According to PBEsol+DMFT, a silver substitutional on molybdenum (Ag_Mo) in MoP3TaW (space group P-6m2) (1/6 substitution) has a largest lasting magnetic moment of any d shell in the paramagnetic regime of 0.140 μB and a largest equal-time local magnetic moment of any d shell of 1.764 μB.

At the PBEsol+DMFT level, Fe4Ir2GaGe (space group P-4m2) shows a largest lasting magnetic moment of any d shell in the paramagnetic regime of 2.561 μB and a largest equal-time local magnetic moment of any d shell of 2.771 μB.

According to PBEsol+DMFT, HfMoNb (space group P4/nmm) has a largest lasting magnetic moment of any d shell in the paramagnetic regime of 0.139 μB, a largest equal-time local magnetic moment of any d shell of 1.734 μB and a quasiparticle mass enhancement of 1.077.

According to PBEsol+DMFT, the (100) surface of ScNbCo2Sb2 (space group Pmn21) (10.5 Å film) has a largest lasting magnetic moment of any d shell in the paramagnetic regime of 0.159 μB and a largest equal-time local magnetic moment of any d shell of 1.748 μB.

According to PBEsol+DMFT, half-Heusler MgNiSb has a largest lasting magnetic moment of any d shell in the paramagnetic regime of 0.058 μB and a largest equal-time local magnetic moment of any d shell of 0.903 μB.

According to PBEsol+DMFT, a neutral Ni vacancy in VNi2Ga (space group P63/mmc) (32-atom cell) has a largest lasting magnetic moment of any d shell in the paramagnetic regime of 1.085 μB and a largest equal-time local magnetic moment of any d shell of 2.224 μB.

At the PBEsol+DMFT level, the (100) surface of RhCo (space group I41/amd) (5.4 Å film) shows a largest lasting magnetic moment of any d shell in the paramagnetic regime of 1.363 μB, a largest equal-time local magnetic moment of any d shell of 1.837 μB and a quasiparticle mass enhancement of 2.853.

According to PBEsol+DMFT, tetragonal Ge3Ru2 has a largest lasting magnetic moment of any d shell in the paramagnetic regime of 0.047 μB and a largest equal-time local magnetic moment of any d shell of 1.458 μB.

According to PBEsol+DMFT, a (110) film of CoGaGe (about 10 Å thick (on the ordered crystal's own axes), with Fe for the outermost Co) has a largest lasting magnetic moment of any d shell in the paramagnetic regime of 1.371 μB, a largest equal-time local magnetic moment of any d shell of 2.086 μB and a quasiparticle mass enhancement of 2.123.

According to PBEsol+DMFT, Co5IrSc6 (space group C2/m) has a largest lasting magnetic moment of any d shell in the paramagnetic regime of 0.228 μB and a largest equal-time local magnetic moment of any d shell of 1.419 μB.

According to PBEsol+DMFT, FeMgSc2 (space group P4/mmm) has a largest lasting magnetic moment of any d shell in the paramagnetic regime of 0.211 μB, a largest equal-time local magnetic moment of any d shell of 1.661 μB and a quasiparticle mass enhancement of 1.156.

According to PBEsol+DMFT, CrH6K2Na (space group Fm-3m) has a largest lasting magnetic moment of any d shell in the paramagnetic regime of 3.326 μB and a largest equal-time local magnetic moment of any d shell of 3.499 μB.

According to PBEsol+DMFT, Fe6SiSn2 (space group P-62m) has a largest lasting magnetic moment of any d shell in the paramagnetic regime of 1.855 μB, a largest equal-time local magnetic moment of any d shell of 2.305 μB and a quasiparticle mass enhancement of 4.176.

At the PBEsol+DMFT level, neutral antisite ruthenium on the lithium sublattice (Ru_Li) in Ca2LiO6Ru (space group P2_1/c) (40-site supercell) shows a largest lasting magnetic moment of any d shell in the paramagnetic regime of 2.307 μB and a largest equal-time local magnetic moment of any d shell of 2.643 μB.

According to PBEsol+DMFT, PtRu6Ta5 (space group Immm) has a largest lasting magnetic moment of any d shell in the paramagnetic regime of 0.082 μB, a largest equal-time local magnetic moment of any d shell of 1.502 μB and a quasiparticle mass enhancement of 1.074.

According to PBEsol+DMFT, Re substituting for Ni in B2 NiAl (space group Pm-3m) (1 in 16) has a largest lasting magnetic moment of any d shell in the paramagnetic regime of 0.057 μB and a largest equal-time local magnetic moment of any d shell of 0.940 μB.

At the PBEsol+DMFT level, MnCoO4 (space group Imma) shows a largest lasting magnetic moment of any d shell in the paramagnetic regime of 2.918 μB and a largest equal-time local magnetic moment of any d shell of 3.139 μB.

According to PBEsol+DMFT, a sulfur substitutional on oxygen (S_O) (next to 2 Fe) in Ba3Fe2O9Zr (space group P-3m1) (dopant: S, 3.7%) (remark: doubtful: the cells may differ in a second way, such as a distortion that only some of them made, so their differences needn't come from the stated change) has a largest lasting magnetic moment of any d shell in the paramagnetic regime of 4.207 μB and a largest equal-time local magnetic moment of any d shell of 4.299 μB.

At the PBEsol+DMFT level, 211 MAX phase AlCNb2 shows a largest lasting magnetic moment of any d shell in the paramagnetic regime of 0.068 μB and a largest equal-time local magnetic moment of any d shell of 1.696 μB.

At the PBEsol+DMFT level, Fe2IrRuTi2Zn2 (space group P-4m2) shows a largest lasting magnetic moment of any d shell in the paramagnetic regime of 1.283 μB, a largest equal-time local magnetic moment of any d shell of 2.065 μB and a quasiparticle mass enhancement of 1.896.

At the PBEsol+DMFT level, the (010) surface of KRuPb2O6 (space group P21/c) (9.4 Å film) shows a largest lasting magnetic moment of any d shell in the paramagnetic regime of 1.323 μB and a largest equal-time local magnetic moment of any d shell of 1.951 μB.

According to PBEsol+DMFT, AgCoMo6 (space group Pm-3) has a largest lasting magnetic moment of any d shell in the paramagnetic regime of 0.514 μB and a largest equal-time local magnetic moment of any d shell of 1.770 μB.

At the PBEsol+DMFT level, Co2Fe5NiPt2 (space group P4mm) shows a largest lasting magnetic moment of any d shell in the paramagnetic regime of 2.738 μB and a largest equal-time local magnetic moment of any d shell of 2.913 μB.

At the PBEsol+DMFT level, AuCo4Sc (space group F-43m) shows a largest lasting magnetic moment of any d shell in the paramagnetic regime of 0.813 μB and a largest equal-time local magnetic moment of any d shell of 1.587 μB.

At the PBEsol+DMFT level, a palladium substitutional on silver (Pd_Ag) in tetragonal AGS (dopant: Pd, 12.5%) shows a largest lasting magnetic moment of any d shell in the paramagnetic regime of 0.694 μB and a largest equal-time local magnetic moment of any d shell of 0.908 μB.

At the PBEsol+DMFT level, Mn2VZn (space group P4/mmm) shows a largest lasting magnetic moment of any d shell in the paramagnetic regime of 1.313 μB, a largest equal-time local magnetic moment of any d shell of 2.340 μB and a quasiparticle mass enhancement of 2.564.

According to PBEsol+DMFT, the (010) surface of Hf2NiP (space group P21/m) (3.6 Å film) has a largest lasting magnetic moment of any d shell in the paramagnetic regime of 0.076 μB, a largest equal-time local magnetic moment of any d shell of 1.044 μB and a quasiparticle mass enhancement of 1.069.

According to PBEsol+DMFT, a (100)-oriented film of Cr5Mn (around 13 Å thick, {100} surface in the parent cubic setting, substitutional Ti on the outermost Cr sites) has a largest lasting magnetic moment of any d shell in the paramagnetic regime of 0.299 μB, a largest equal-time local magnetic moment of any d shell of 1.957 μB and a quasiparticle mass enhancement of 1.278.

At the PBEsol+DMFT level, cobalt on a lattice site (Co_V) in vanadium metal (space group Im-3m) (dopant: Co, 12.5%) shows a largest lasting magnetic moment of any d shell in the paramagnetic regime of 0.258 μB and a largest equal-time local magnetic moment of any d shell of 1.908 μB.

According to PBEsol+DMFT, Sn2V (space group P6_222) has a largest lasting magnetic moment of any d shell in the paramagnetic regime of 0.935 μB, a largest equal-time local magnetic moment of any d shell of 2.256 μB and a quasiparticle mass enhancement of 1.888.

At the PBEsol+DMFT level, Rh substituting for Si in Co2FeSi (space group Fm-3m) (1 in 8) shows a largest lasting magnetic moment of any d shell in the paramagnetic regime of 2.501 μB and a largest equal-time local magnetic moment of any d shell of 2.721 μB.

At the PBEsol+DMFT level, the (10-11) Fe2Sb3 surface (space group R-3c) (5.2-Å-thick slab) shows a largest lasting magnetic moment of any d shell in the paramagnetic regime of 2.156 μB and a largest equal-time local magnetic moment of any d shell of 2.486 μB.